First-principles data

At the HISS level, interstitial O near the interface of amorphous HfO2 on amorphous InGa3Zn2O8 (3.1 Å into the amorphous HfO2 from interface 1, bonded to 1 Hf + 2 O at charge +2, bonded to 4 Hf at charge -2) (remark: one site in one model; includes a wider rearrangement of the stack; the defect moves or rebonds away from this site; not converged with the cell's size; its depth differs with its charge; the same calculation in HSE06 missed its lab check) shows a (0/-2) charge transition level above the a-InGa3Zn2O8 VBM of 2.64 eV.